Simulation summary

AgScZn4 (P6/mmm, No. 191) | r²SCAN | volume: 16.1 Å³ per atom
BaGaPt2 (R-3m, No. 166) | r²SCAN | reflectance (450 nm): 42 % | reflectance (550 nm): 51 % | reflectance (633 nm): 54 % | reflectance (650 nm): 56 %
AsCoHfZr (P21/m, No. 11) | r²SCAN | field gradient Vzz (As): 1.56 ×10²¹ V/m² | field gradient's asymmetry (As): 0.49 | quadrupole coupling size (As): 11.8 MHz | highest NQR line (As): 6.12 MHz
AgKSe (P4/nmm, No. 129) | HSE | calculated least direct gap: 1.43 eV | calculated band gap with spin-orbit coupling: 1.36 eV
K2LiCdCl5 (Cmc21) | r²SCAN+rVV10 shifted to the HSE06 gap | refractive index at 589 nm (along a): 1.70 | refractive index at 589 nm (along b): 1.71 | refractive index at 589 nm (along c): 1.68
NiO6P2 (C2/c, No. 15) | r²SCAN+U | field gradient Vzz (Ni): -0.53 ×10²¹ V/m² | field gradient's asymmetry (Ni): 0.46 | quadrupole coupling size (Ni): 2.07 MHz | highest NQR line (Ni): 1.07 MHz | field gradient Vzz (P): -7.52 ×10²¹ V/m² | field gradient's asymmetry (P): 0.28
gamma′-Co4N | r²SCAN | colour CIELAB (L*): 76 | colour CIELAB (a*): 6 | colour CIELAB (b*): 10 | colour CIELAB (C*): 11
F8Pu2Zn (C2/m, No. 12) | r²SCAN+U | mean Bader basin volume (Zn): 8.7 Å³ | mean Bader basin volume (Pu): 17.8 Å³ | mean Bader basin volume (F): 14.6 Å³
Cu2La3Sn4 (C2/m, No. 12) | r²SCAN | states at the Fermi level per eV per atom of its element (La 5d): 0.58 | states at the Fermi level per eV per atom of its element (La 4f): 0.062 | states at the Fermi level per eV per atom of its element (Cu 3d): 0.075 | states at the Fermi level per eV per atom of its element (Sn 5s): 0.015 | states at the Fermi level per eV per atom of its element (Sn 5p): 0.22
NiRh2Ta2 (Cmc21, No. 36) | r²SCAN | mean Bader charge (Ta): 1.40 e | mean Bader charge (Ni): -0.49 e | mean Bader charge (Rh): -1.16 e
B4GaNa3O9 (P21/m, No. 11) | r²SCAN | electron mass (at 13° from [101]): 0.56 m_e | electron mass (along b): 0.57 m_e | electron mass (at 8° from [10−1]): 0.69 m_e
AgAlCa (Pnma, No. 62) | r²SCAN | shear modulus: 26.4 GPa | Young's modulus: 68.9 GPa | Poisson ratio: 0.30 | density: 4.38 g/cm³ | hydrostatic bulk modulus: 58.0 GPa | universal anisotropy index: 1.1
SrZn2Sn2 (P4/nmm) | r²SCAN | plasma frequency: 4.99 eV | rms Fermi velocity: 10.8 ×10⁵ m/s | resistivity times mean free path: 23.1 ×10⁻¹⁶ Ω m² | lowest plasma frequency: 1.63 eV | highest plasma frequency: 6.01 eV | resistivity times mean free path along best axis: 16.3 ×10⁻¹⁶ Ω m²
Au8Ga2In (C2/m, No. 12) | r²SCAN | permittivity at 633 nm (ε1): -17 | permittivity at 633 nm (ε2): 19
Rh6UZr (P4/mmm, No. 123) | r²SCAN | volume: 15.5 Å³ per atom
BaF5Rh (P212121, No. 19) | r²SCAN + SOC | valence spin splitting: 68 meV | conduction spin splitting: 0.00 meV